reaction Hf(CH3O)(MeCp)(CH3)* → Hf(CH3O)(MeCp)* + CH3* on Si-terminated HfSi(210) (axes b < c < a) by rev-vdW-DF2 → TS Hf···C distance (bond cleavage) 3.27 angstrom, absolute value of the transition-state imaginary frequency, frozen slab 90 cm^-1, net QTAIM charge on the adsorbate in the transition state -0.25 e, ΔE_ZPE‡ for the forward reaction -0.05 eV
reaction HfCp2Cl* → HfCpCl* + (Cp)* on Hf/N-terminated HfN(100) by rev-vdW-DF2 → TS Hf···C distance (bond cleavage) 2.98 angstrom, absolute value of the transition-state imaginary frequency, frozen slab 85 cm^-1, net QTAIM charge on the adsorbate in the transition state -0.90 e, ΔE_ZPE‡ for the forward reaction 0.04 eV